| crystal | system | theory | remark | ground-state QTAIM charge of I [e] | Bader charge on I in the core-hole state, including the charge of the hole [e] | increase in the adsorbate's Bader electron population with the core hole (an overestimate of the charge transfer) |
|---|---|---|---|---|---|---|
| am-HfO$_2$ with a surface OH concentration of 6.7 per nm² | I atom (bonded to Ti, and to Hf of the surface) of intact adsorbed TiI4, coverage 0.84 per nm² | r2SCAN on r2SCAN+rVV10 geometries | one small patch, and a learned potential made the glass | -0.55 | 0.05 | 0.16 |